Calculated properties

NiTi2O5 (Cmcm), neutral O vacancy (next to 2 Ni and 2 Ti), 48-atom cell, from the pure elements; PBEsol; formation energy: 3.61 eV